Computed values

Calculations on Bi<sub>2</sub>CoFeO<sub>6</sub> [P4mm, No. 99] with DFT-r2SCAN yield an enthalpy of formation of -1.36 eV/atom.
With r2SCAN+rVV10, we obtain for Sn<sub>2</sub>Te<sub>3</sub> [R-3m, No. 166] an enthalpy of formation of -0.24 eV/atom.
Calculations on Pb7In16ZrO40 [Fmm2] with DFT-r2SCAN yield an enthalpy of formation of -1.60 eV/atom.
Calculations on Li<sub>5</sub>Ba<sub>2</sub>Cd<sub>12</sub> [R-3m, No. 166] with r2SCAN+rVV10 yield an enthalpy of formation of -0.26 eV/atom.
With DFT-r2SCAN, we obtain for Sr22Nb10O47 [P1] an enthalpy of formation of -3.12 eV/atom.
With DFT-r2SCAN, we obtain for Co7Ni3 [Amm2] an enthalpy of formation of -0.01 eV/atom.
With DFT-r2SCAN, we obtain for Tc<sub>3</sub>Fe<sub>9</sub>Co [P1, No. 1] an enthalpy of formation of 0.02 eV/atom.
With r2SCAN+rVV10, we obtain for SrLaAl<sub>3</sub>O<sub>7</sub> [Cmm2, No. 35] an enthalpy of formation of -3.48 eV/atom.